bulk CuI (F-43m), etch reaction CuI(s) + TMEDA(g) → CuI(TMEDA)(g) (TMEDA = tetramethylethylenediamine) / ωB97M-V//r2SCAN+rVV10 (remark: only r2SCAN+rVV10 has a lab check's verdict) / overall reaction energy per atom removed 0.41 eV
He/SiO2 (one atom on a pristine free-standing hexagonal bilayer), in its well within the opening / r2SCAN+rVV10 / net spin moment 0.00 μB
H-passivated Si(001)-(2×1) with +1.5% biaxial in-plane strain, reaction Ge2H6(g) + H* → GeH3* + GeH4(g) (exchange with a surface group; the molecule's Ge atom gives one of its own H atoms to the leaving group, and takes the surface's) at a surface Si atom, 2.44 nm² surface cell / transition-state theory on ωB97M-V//r2SCAN+rVV10 with a CCSD(T) cluster correction (remark: not checked against measurements) / log10 of the rate of crossing the barrier in s⁻¹ (from the gas at 1 Torr, per free site, 400 °C) -7.1 / log10 of the rate of crossing the barrier in s⁻¹ (from the gas at 1 Torr, per free site, 600 °C) -4.6 / log10 of the rate of crossing the barrier in s⁻¹ (from the gas at 1 Torr, per free site, 800 °C) -3.0 / log10 of the rate of crossing the barrier in s⁻¹ (from the gas at 1 Torr, per free site, 1000 °C) -1.9 / log10 of the rate constant of crossing the barrier in s⁻¹ (from the adsorbed state, 400 °C) 0.4 / log10 of the rate constant of crossing the barrier in s⁻¹ (from the adsorbed state, 600 °C) 3.5
Cr adatom on suspended graphene with a V4 vacancy (a C atom plus its three nearest neighbours), adsorbed state, relaxed / r2SCAN+rVV10 / Bader charge of Cr 1.14 e / shortest Cr-C distance 1.93 Å
amorphous Si40C44H60 (SiC:H, [H] = 42 at.%), one CO molecule, transition state at a single cell's bottleneck: centre to nearest atom of the empty glass 1.62 Å, shortest guest–glass separation O···H 2.02 Å / r2SCAN+rVV10 (remark: the glass is a bond-switching model; for the intact gas, which may also react with the glass) / Bader charge of the molecule -0.10 e / bond length in the molecule 1.143 Å / largest displacement of an atom of the glass 1.02 Å / strain energy of the glass 0.43 eV
the reaction CO2* → CO* + O* on Ir(111) / r2SCAN+rVV10//rev-vdW-DF2 (remark: not checked against measurements) / reaction energy (each species adsorbed separately) -0.99 eV
Ru(EtCp)2 adsorbed on bare β-Mo2N(001), associative (non-dissociative) adsorption at 0.69 nm⁻² / vdW-DF2 (remark: partly dissociated, with a bond stretched by over 18%; the surface is metastable, as it has a lower form) / shortest bond from adsorbate Ru to surface Mo 2.76 Å
reaction Co(EtCp)* → Co* + (EtCp)* on Al/Co-terminated CoAl(110) / r2SCAN+rVV10//rev-vdW-DF2 (remark: this method puts whole depositions too far uphill; the energy of spin polarization is rev-vdW-DF2's; the program warned about an electronic state; the slab's lower magnetic state isn't used) / reaction energy (each species adsorbed separately) 0.94 eV
gaseous GaMe2(NMe2), name: (dimethylamido)dimethylgallium / binary-encounter-Bethe (BEB) theory on Hartree-Fock orbitals with an ωB97M-V threshold (remark: not checked against measurements) / peak total electron-impact ionization cross section 16.9 Å² / electron energy at the peak of the ionization cross section 75 eV
Na_i in amorphous Si2N2O, εF = Eg/2, referenced to the VBM / r2SCAN+rVV10 on r2SCAN geometries (remark: not checked against measurements; a learned potential made the glass; the guest binds to a flaw of the glass in some cells) / most stable charge state 1 e
gaseous B(OEt)2, name: diethoxoboron / binary-encounter-Bethe (BEB) theory on Hartree-Fock orbitals with an ωB97M-V threshold (remark: not checked against measurements) / total electron-impact ionization cross section at 8 eV 0.0407 Å² / total electron-impact ionization cross section at 10 eV 0.283 Å² / total electron-impact ionization cross section at 12 eV 0.501 Å² / total electron-impact ionization cross section at 15 eV 1.34 Å² / total electron-impact ionization cross section at 20 eV 4.17 Å² / total electron-impact ionization cross section at 30 eV 9.03 Å²
β-Si3N4 (P63/m), Sn migration by the interstitial mechanism, path: the lowest for long-range travel along one line, charge 0 / r2SCAN (remark: not checked against measurements) / migration barrier 0.07 eV / migration volume (positive if pressure raises the barrier) -0.4 Å³ / slope of the migration barrier with tensile biaxial strain in the (001) plane -9 meV/% / slope of the migration barrier with tensile strain under uniaxial stress along [100] -3 meV/%
wurtzite AlN with In on 16.7% of the cation sites, (0001) film at +1% biaxial strain, one quasi-random Al40In8N48 cell / r2SCAN+rVV10 / volume per cation site 22.53 Å³ / c/a ratio 1.583 / mean internal parameter u 0.3835 / mean in-plane stress (positive if tensile) 4.2 GPa
SiOₓ (amorphous, x = 1.5, cell formula Si44O66), reaction Si-O + HF → Si-F + H-O of one molecule with one Si-O bond, averaged over 3 representative bonds / rev-vdW-DF2 on r2SCAN+rVV10 geometries (remark: the same calculation in r2SCAN+rVV10 missed its lab check on reaction energies; the glass is a bond-switching model) / reaction energy (from the free gas and the empty glass, negative if favourable) 0.36 eV
amorphous oxide of In and Zn in the atomic ratio 1:3, O atom (neighbours Zn at 1.99 Å (which has 4 O), Zn at 1.99 Å (4 O), Zn at 2.08 Å (4 O), In at 2.08 Å (4 O); 2.57 Å from the defect) at interstitial H (charge -1; as H on metal; nearest metals Zn at 1.7 Å, Zn at 1.7 Å, Zn at 2.6 Å, In at 3.0 Å and Zn at 3.1 Å) / r2SCAN (remark: not checked against measurements; a learned potential made the glass; usually not the lowest form at this charge; includes a lasting rearrangement of the glass; without the cell's charged background, about 0.2 eV higher per unit of positive charge; with the core hole its sign may differ) / initial-state O 1s binding-energy shift (relative to its element's mean in the defect-free film) 0.18 eV / initial-state O 1s binding-energy shift (relative to the same atom without the defect) 0.42 eV
amorphous Hf2Si2O5N2, reaction Si-N + NH3 → Si-NH2 + H-N of one molecule with one Si-N bond, mean over 3 typical bonds / r2SCAN on r2SCAN+rVV10 geometries (remark: barely checked against measurements; a learned potential made the glass; probably about 0.2 eV too low, to judge by coupled cluster on molecules; the search is unsure in glasses with a metal; at some sites the attacked bond doesn't fully break; at some sites a higher saddle may lie on the way) / transition-state energy (relative to the free gas and the empty glass) 2.45 eV